DFT results

[HSE06-D3(BJ)//r²SCAN+rVV10] α-cristobalite SiO2(101) slab with 4.9 single Si–OH groups per square nanometer of surface, reaction Y-O-H* + AlMe3 → Y-O-AlMe2* + CH4 (next cycle's ligand exchange; following O-H* + YCp3 → O-Y(C5H5)2* + CpH and then O-Y(C5H5)2* + H2O → O-Y(C5H5)(OH)* + CpH and then O-Y(C5H5)(OH)* + H2O → O-Y(OH)2* + CpH; the grafted Y is bonded to three O and one OH of the surface), simulation box cross-sectional area: 1.63 nm2 (remark: a surface group had already gained or lost an atom, unlike in the equation; the starting fragment isn't quite the equation's): lowest unoccupied level of the slab (after the step, with any gaseous product gone, relative to vacuum) = -1.54 eV
[r²SCAN+rVV10] H-Si(110) surface with each top Si atom singly terminated, etch step (*Si)(*SiH)2Si• + CH2F2(g) → (*Si)(*SiH)2SiF + CH2F(g) (the dangling bond taking F from CH2F2), simulation box with 1.25 nm² in-plane area (remark: its k-points omit Γ, so the gap may be too wide): lowest unoccupied level of the slab (after the step, with any gaseous product gone, relative to vacuum) = -3.37 eV
[HSE06-D3(BJ)//r²SCAN+rVV10] (10-10) surface of AlN with one OH group on each outermost aluminum atom and one hydrogen atom on each outermost nitrogen atom, reaction O-H* + AlMe3 → O-AlMe2* + CH4 (first ligand exchange), simulation box cross-sectional area: 0.93 nm2: lowest unoccupied level of the slab (after the step, with any gaseous product gone, relative to vacuum) = -2.18 eV
[HSE06-D3(BJ)//r²SCAN+rVV10] hydroxylated wurtzite ZnO(10-10), with 3.0 terminal OH, 3.0 bridging OH and 3.0 H2O per nm², etch step *Zn + *OH + HF(g) + H2O(g) → *Zn-F + H2O(g) + H2O(g) (HF turning OH into H2O, with H2O as the proton's relay), simulation box with 1.34 nm² in-plane area: lowest unoccupied level of the slab (after the step, with any gaseous product gone, relative to vacuum) = -3.97 eV